Calculated properties

rhombohedral copper scandium fluoride CuScF4 (space group No. 166) / GGA-PBE (remark: doubtful: it includes the strain energy of another functional's geometry) / ΔHf: -2.77 eV atom⁻¹
orthorhombic ruthenium tantalum oxide RuTaO4 (space group No. 65) / LDA (remark: doubtful: it includes the strain energy of another functional's geometry) / ΔHf: -2.22 eV atom⁻¹
monoclinic SiTeBr2 (space group No. 12) / PET-OMat-S (machine-learned potential) (remark: doubtful: it includes the strain energy of another functional's geometry) / ΔHf: -0.12 eV atom⁻¹
Sn3S2Se (space group P-3m1) / r²SCAN (remark: doubtful: it includes the strain energy of another functional's geometry) / ΔHf: -0.39 eV atom⁻¹
trigonal yttrium aluminum nitride YAlN2 (space group No. 156) / PET-OMat-S+D3(BJ) (machine-learned potential) / ΔHf: -1.37 eV atom⁻¹
rhombohedral BaSrHf2Au4Bi4 (space group No. 160) / GGA-PBE (remark: doubtful: it includes the strain energy of another functional's geometry) / ΔHf: -0.36 eV atom⁻¹
rhombohedral iron manganese silicide FeMn3Si4 (space group No. 146) / GGA-PBEsol / ΔHf: -0.59 eV atom⁻¹
tetragonal lithium copper titanium sulfide Li2Cu2TiS4 (space group No. 121) / GGA-PBE / ΔHf: -0.92 eV atom⁻¹
trigonal Mo2Ti2S7Se (space group No. 156) / MACE-MPA-0 (machine-learned potential) (remark: doubtful: it includes the strain energy of another functional's geometry) / ΔHf: -0.92 eV atom⁻¹
TaNbAsBi (space group Imm2) / PET-OMAD-S (machine-learned potential) / ΔHf: -0.12 eV atom⁻¹
tetragonal CeRhCd2In3 intermetallic (space group No. 115) / PET-OMat-S (machine-learned potential) / ΔHf: -0.35 eV atom⁻¹
tetragonal barium iron niobium oxide Ba2FeNbO6 (space group No. 123), spins ferromagnetic / GGA-PBEsol / ΔHf: -2.60 eV atom⁻¹